Calculated properties

Q: What does rSCAN give for Sr2CAs2ClBr (Cm, no. 8)?
A: The computed smallest direct gap is 1.621 eV.